Calculated properties

## Pt2InBi2 (P21/m)
r²SCAN results
Pt-5d N(EF) per eV per Pt atom: 0.21
In-5s N(EF) per eV per In atom: 0.092
In-5p N(EF) per eV per In atom: 0.26
Bi-6s N(EF) per eV per Bi atom: 0.029
Bi-6p N(EF) per eV per Bi atom: 0.44

## CrB (Pnma)
r²SCAN results
Cr-3d N(EF) per eV per Cr atom: 1.59
B-2p N(EF) per eV per B atom: 0.11

## MgNbRu2 (P4/mmm)
r²SCAN results
Nb-4d N(EF) per eV per Nb atom: 0.35
Ru-4d N(EF) per eV per Ru atom: 0.71

## Na2AgCuCl5 (Cmc21)
r2SCAN+U results
Ag-4d N(EF) per eV per Ag atom: 0.61
Cu-3d N(EF) per eV per Cu atom: 1.21
Cl-3p N(EF) per eV per Cl atom: 0.30

## La3Zn4In7 (C2/m)
r²SCAN results
La-5d N(EF) per eV per La atom: 0.79
La-4f N(EF) per eV per La atom: 0.10
Zn-3d N(EF) per eV per Zn atom: 0.010
In-5s N(EF) per eV per In atom: 0.060
In-5p N(EF) per eV per In atom: 0.26

## Zn3Ga12Al (P-1)
r²SCAN results
Zn-3d N(EF) per eV per Zn atom: 0.011
Ga-4s N(EF) per eV per Ga atom: 0.085
Ga-4p N(EF) per eV per Ga atom: 0.24
Al-3p N(EF) per eV per Al atom: 0.21

## Ba2Pd6GeBi (C2/m)
r²SCAN results
Ba-5d N(EF) per eV per Ba atom: 0.24
Pd-4d N(EF) per eV per Pd atom: 0.27
Ge-4s N(EF) per eV per Ge atom: 0.025
Ge-4p N(EF) per eV per Ge atom: 0.59
Bi-6s N(EF) per eV per Bi atom: 0.040
Bi-6p N(EF) per eV per Bi atom: 0.69

## Fe2CoPt6 (Fmmm)
r²SCAN results
Fe-3d N(EF) per eV per Fe atom: 0.45
Co-3d N(EF) per eV per Co atom: 0.42
Pt-5d N(EF) per eV per Pt atom: 0.31